{"formula": "CsCl-type nickel monoaluminide", "xc": "AM05", "density of states within about 0.4 eV of the Fermi level [states/eV per atom]": 0.445}
{"formula": "triclinic lanthanum disilicate", "sg": "P1", "case": "S_O (site 1 of 14), substituted fraction x = 1/28", "xc": "DD-r²SCANH", "calculated widest gap near the Fermi level [eV]": 6.738, "calculated gap between filled and empty levels [eV]": 6.738}
{"formula": "La3Pt4Ge4", "sg": "Immm", "case": "neutral Ge vacancy (5-fold site), 33-atom cell", "xc": "HSE06", "density of states within about 0.4 eV of the Fermi level [states/eV per atom]": 0.490}
{"formula": "hexagonal Pt3In", "sg": "P6_3/mmc", "xc": "TASK", "density of states within about 0.4 eV of the Fermi level [states/eV per atom]": 0.645}
{"formula": "monoclinic PtNi2Ag3O6", "sg": "C2/m", "xc": "HSE06", "largest spin moment on one atom [μB]": 1.502}
{"formula": "trigonal InGa7Te3Se5", "sg": "P3m1", "xc": "r²SCAN+D3(BJ)", "lattice constant a [Å]": 3.905, "lattice constant c [Å]": 33.00}
{"formula": "Ge5Si", "sg": "C2/m", "case": "As substituting for Si, 1 in 6", "xc": "LDA", "calculated widest gap near the Fermi level [eV]": 0.299, "calculated gap between filled and empty levels [eV]": 0.000}
{"formula": "hexagonal lead telluride (11-20) surface", "sg": "P6_3/mmc", "case": "11.2 Å thin film", "xc": "HSE06", "calculated smallest direct gap [eV]": 0.296, "measured": "bulk PbTe (rocksalt, Fm-3m): smallest direct gap = 0.32 eV (300 K)"}
{"formula": "orthorhombic CsLiBr2", "sg": "Immm", "xc": "HSE06", "calculated band gap [eV]": 5.45}
{"formula": "CdHg2ZnTe4", "sg": "P-4m2", "case": "neutral Cd vacancy, 32-atom cell", "xc": "PBEsol", "calculated gap between filled and empty levels [eV]": 0.000}
{"formula": "monoclinic HfAu5 (100) surface", "sg": "C2/m", "case": "17.6 Å thin film", "xc": "BEEF-vdW", "remark": "doubtful: it includes the strain energy of another functional's geometry", "surface energy [J/m2]": 0.92}
{"formula": "tetragonal Ta2S", "sg": "P4/nmm", "case": "two-dimensional (2D) nanosheet, 1 layer thick", "xc": "rVV10", "density of states within about 0.2 eV of the Fermi level [states/eV per atom]": 0.738}